Computed values

Crystal; System; Theory; Remark; Length of the shortest adsorbate-to-surface Cl-Sn bond [angstrom]; Length of the shortest adsorbate-to-surface W-O bond [angstrom]; Largest W-Cl bond length change upon adsorption [angstrom]
WCl5 adsorbed on bare rutile SnO2(110); coverage 0.78 per nm², intact; r²SCAN+rVV10; "the gap nearly closes, so it's sensitive to the cell and method; at best metastable, as a reacted form is lower in r2SCAN+rVV10"; 2.56; 1.88; 0.330